DFT results

Formula & Symmetry & System & Functional & Result \\
\hline
ZrPd$_{14}$Sn & P4/mmm, tetragonal & $\mathrm{V_{Pd}}^{0}$ (site 1 of 5), 32-atom supercell & DFT-r2SCAN & density of states within about 0.4 eV of the Fermi level 0.937 states/eV per atom \\
Ca$_4$Zn$_2$N$_2$BiSb & Pm, monoclinic & - & DFT-r2SCAN & energy of formation -0.88 eV/atom \\